crystal; space group; theory; calculated VBM–CBM gap [eV]; expt.
Ag2Au2AsP3O8; Pm; optB88-vdW; 0.00; -
AuAsTe; P21/c; LDA; 0.00; -
intermetallic Au2Zn2In; P4/mbm, no. 127; HISS+SOC; 0.00; -
ZnSe (zinc selenide); Pmmn, no. 59; HSE12s; 2.58; ZnSe (phase not stated): band gap 2.8 eV (77 K)